When Mn<sub>5</sub>Fe [Cm] (+1.6% equibiaxial strain in (100)) is calculated with r2SCAN (remark: doubtful), the average DOS within approximately ±0.2 eV of the Fermi level is 1.213 states/eV per atom and the ⟨σ<sub>∥</sub>⟩ (tension positive) is 7.862 GPa.

We ran MS-B86bl on lead monoselenide [Pm-3m] (at a pressure of 2 GPa) (remark: doubtful) and found that its average DOS within approximately ±0.2 eV of the Fermi level is 0.434 states/eV per atom.